Calculated properties

formula	space group	case	functional	remark	result
HfZrO4	Pc	N on O's site, polar orthorhombic phase, Hf and Zr in alternate (001) planes, charge +2, spin 1/2, on the O site with 2 Hf and 1 Zr at a mean 2.11 Å, about C1 symmetry, nucleus: Zr with 6 O at 2.05 to 2.23 Å and 1 N at 2.22 Å, 2.22 Å from the atom with the most spin	PBEsol on HSE06 geometries	-	C_Q(⁹¹Zr) 25.3 MHz; net unpaired spin inside the atomic Voronoi polyhedron -0.007 electrons
baddeleyite (zirconia)	-	zirconium–oxygen divacancy (VZr–VO), charge -3, spin 1/2, on the O site with 3 Zr at a mean 2.09 Å, about C1 symmetry, nucleus: Zr with 7 O at 2.06 to 2.28 Å, 3.39 Å from the atom with the most spin	HSE06	not checked against measurements	C_Q(⁹¹Zr) -26.0 MHz; η 0.24